DFT results

| crystal | symmetry | case | functional | result | experimental value |
|---|---|---|---|---|---|
| orthorhombic Be6P2BiAs | Fmm2 | - | GGA-PBE | formation energy 0.03 eV/atom | - |
| hcp Cu | - | (10-11) surface plane, film thickness 5.9 Å | PBEsol+D3(BJ) | work function 4.76 eV | Cu (Fm-3m): work function 4.7 eV (approximate value, photoelectric) |